First-principles data

1. H2 adsorbed on bare β-Si3N4(0001), coverage 0.67 per nm², reacted: split into H (on N) and H (on Si), 1 H-H bond opened: r²SCAN+rVV10 (remark: the surface is metastable, as it has a lower form) nonlocal dispersion term of the adsorption energy -0.05 eV